## S diffusion along the Σ5 (210)[001] symmetric tilt grain boundary in fcc Cu
DFT (PBEsol) results
remark: the same calculation in r2SCAN missed its lab check
ΔE_seg (reference: most stable solute site in bulk Cu, negative = segregation favored): -1.07 eV